Simulation summary

r2SCAN gives C2 Ta2 Zr1 (Immm) a density of states within about 0.2 eV of the Fermi level of 0.300 states/eV per atom. LDA predicts that O1 Pt1 Sn1 (P3m1) has a density of states within about 0.2 eV of the Fermi level of 0.350 states/eV per atom and a mean Fermi velocity of 3.519 10⁵ m/s. vdW-DF2 gives In1 N1 Sc2 (P63/mmc) (on the lattice of Y2InN) a density of states within about 0.2 eV of the Fermi level of 0.731 states/eV per atom. PBEsol gives ZnAlB4 (P6/mmm) (on the lattice of MgAlB4) a density of states within about 0.2 eV of the Fermi level of 0.143 states/eV per atom. LDA gives Ni1 O1 Zr3 (Cmcm) (+2% biaxial strain in the (001) plane) a density of states within about 0.2 eV of the Fermi level of 0.757 states/eV per atom. TM predicts that Zr3TaN4 (Pmm2) has a density of states within about 0.2 eV of the Fermi level of 0.352 states/eV per atom. r2SCAN+SOC predicts that Cl2 F2 K1 Mn1 (P4/mmm) has a density of states within about 0.2 eV of the Fermi level of 0.135 states/eV per atom, a largest spin moment on one atom of 3.854 μB and a largest orbital moment on one atom, in size of 0.015 μB. PBEsol predicts that Cd1 Pt1 Rh1 Zn1 (Pmmm) (on the lattice of RhPtZnIn) has a density of states within about 0.2 eV of the Fermi level of 0.430 states/eV per atom, a Drude plasma energy (mean over directions) of 5.590 eV and a resistivity times mean free path, ρλ (mean over directions) of 11.12 10⁻¹⁶ Ω m². LDA predicts that C1 Ge1 Si3 Sn5 (Cm) has a density of states within about 0.2 eV of the Fermi level of 0.066 states/eV per atom. PBEsol predicts that Hf1 Nb3 (P4/mmm) has a density of states within about 0.2 eV of the Fermi level of 1.655 states/eV per atom, a mean Fermi velocity of 4.324 10⁵ m/s, a Drude plasma energy (mean over directions) of 7.891 eV, a Drude plasma energy (in the basal plane) of 7.765 eV, a Drude plasma energy (along c) of 8.136 eV and a resistivity times mean free path, ρλ (mean over directions) of 4.483 10⁻¹⁶ Ω m². HSE06 predicts that Au2 In1 Ni1 (I4/mmm) has a density of states within about 0.2 eV of the Fermi level of 0.332 states/eV per atom and a mean Fermi velocity of 11.27 10⁵ m/s. PBEsol gives Ba2 Cu1 P2 Zn1 (P-6m2) a density of states within about 0.2 eV of the Fermi level of 0.547 states/eV per atom, a spin polarisation near the Fermi level of -0.33 %, a shear modulus (Hill average) of 39.86 GPa, a Young's modulus (Hill average) of 98.45 GPa, an elastic constant C11 of 123.0 GPa and an elastic constant C12 of 40.75 GPa. PBEsol predicts that Cu2 La1 Ni3 (P6/mmm) (+1.2% biaxial strain in the (0001) plane) has a density of states within about 0.2 eV of the Fermi level of 0.581 states/eV per atom, an energy relative to the unstrained cell of 3.182 meV/atom and a mean in-plane stress, positive in tension of 2.984 GPa. r2SCAN gives Al3 Cu1 Ni1 Pt1 (P4mm) a density of states within about 0.2 eV of the Fermi level of 0.277 states/eV per atom. PBEsol predicts that ordered Sr0.5Ca1.5Zn (P4/mmm) has a density of states within about 0.2 eV of the Fermi level of 0.817 states/eV per atom, a shear modulus (Hill average) of 17.15 GPa, a Young's modulus (Hill average) of 41.71 GPa, an elastic constant C11 of 52.63 GPa, an elastic constant C12 of 8.16 GPa and an elastic constant C13 of 13.85 GPa. TASK gives Mn1 Na2 O2 (P-3m1) a density of states within about 0.2 eV of the Fermi level of 0.385 states/eV per atom, a spin polarisation near the Fermi level of 82.49 % and a largest spin moment on one atom of 4.132 μB. PBEsol predicts that Ga3AlN3As (Pm) (+2.4% biaxial strain in the (001) plane, other dimensions held) has a density of states within about 0.2 eV of the Fermi level of 0.060 states/eV per atom, an energy relative to the unstrained cell of 15.27 meV/atom and a mean in-plane stress, positive in tension of 7.171 GPa. MS1 predicts that YPdSn (P-62m) (on the lattice of LaPdSn) has a density of states within about 0.2 eV of the Fermi level of 0.411 states/eV per atom. TM gives fcc copper a density of states within about 0.2 eV of the Fermi level of 0.298 states/eV per atom and a mean Fermi velocity of 10.85 10⁵ m/s. LDA predicts that Mg1 Rh1 Sc2 (P4mm) (at 6 GPa) has a density of states within about 0.2 eV of the Fermi level of 1.288 states/eV per atom, a mean Fermi velocity of 1.807 10⁵ m/s and a largest spin moment on one atom of 0.000 μB. PBEsol predicts that As2 B3 In1 N2 (Amm2) has a density of states within about 0.2 eV of the Fermi level of 0.219 states/eV per atom. HSE06+D3(BJ) predicts that ZrV2S3Se3 (P3m1) has a density of states within about 0.2 eV of the Fermi level of 0.144 states/eV per atom, a spin polarisation near the Fermi level of 74.97 % and a largest spin moment on one atom of 1.315 μB. N12-SX predicts that Fe1 Hf1 Ni1 Si2 (I-4m2) has a density of states within about 0.2 eV of the Fermi level of 0.265 states/eV per atom. HSE06 predicts that ordered HfTiGe0.5Si0.5 (P4mm) has a density of states within about 0.2 eV of the Fermi level of 0.638 states/eV per atom, a shear modulus (Hill average) of 79.64 GPa, a Young's modulus (Hill average) of 202.0 GPa, an elastic constant C11 of 205.9 GPa, an elastic constant C12 of 116.9 GPa and an elastic constant C13 of 90.56 GPa.